When Li$_2$BeZnP$_2$ [P4/nmm] is calculated with HSE06, the theoretical E$_{gap}$ is 1.54 eV.
When Pd$_4$GaSi$_3$ [R3] is calculated with r2SCAN+rVV10, the theoretical E$_{gap}$ is 0.00 eV.
When HgCrF8 [R-3] is calculated with HSE06, the theoretical E$_{gap}$ is 1.33 eV.
When TlF [Fm$\bar{3}$m] is calculated with DD-r2SCANH with spin-orbit coupling, the theoretical E$_{gap}$ is 3.47 eV.
When BN [P$\bar{6}$m2] is calculated with r2SCAN, the theoretical E$_{gap}$ is 4.38 eV. In experiments on BN (hexagonal, P63/mmc), the band gap is 5.8 eV (direct).
When Bi2TeF4 [R-3m] is calculated with HSE06, the theoretical E$_{gap}$ is 1.89 eV.
When Cs$_2$S$_2$O$_5$ [C2/c] is calculated with HSE06, the theoretical E$_{gap}$ is 5.99 eV.
We ran HSE06 on ramsdellite TiO$_2$ and found that its theoretical E$_{gap}$ is 4.17 eV. In the lab, TiO2 (anatase, I41/amd) shows a band gap of 3.18 eV.
We ran r2SCAN+rVV10 on Cs3Tl5 [P4/mmm] and found that its theoretical E$_{gap}$ is 0.00 eV.
When Zn2Ti3O8 [R-3m] is calculated with r2SCAN, the theoretical E$_{gap}$ is 2.38 eV.
When CsAuP [C2/m] is calculated with HSE06 with spin-orbit coupling, the theoretical E$_{gap}$ is 0.75 eV.
When WP$_2$H [R$\bar{3}$m] is calculated with r2SCAN+rVV10, the theoretical E$_{gap}$ is 0.68 eV.
We ran G0W0 with spin-orbit coupling on Zn$_4$In$_2$O$_7$ [P6$_3$/mmc] and found that its theoretical E$_{gap}$ is 2.58 eV.
We ran HSE06 on TlAlTeO$_6$ [P312] and found that its theoretical E$_{gap}$ is 2.75 eV.
When NaSbP2Se6 [P21/c] is calculated with G0W0 with spin-orbit coupling, the theoretical E$_{gap}$ is 2.43 eV.
We ran HSE06 on Cs$_2$S [P$\bar{3}$m1] and found that its theoretical E$_{gap}$ is 2.75 eV.